GeSi5 [C2/m] (-1.5% [001] uniaxial strain) was studied in PBE, where its atomic volume equals 20.7 Å^3/atom.

Within PET-OMat-S (machine-learned potential), Au2CuClBr2 [P3m1] is found to have an enthalpy of formation of -0.03 eV/atom.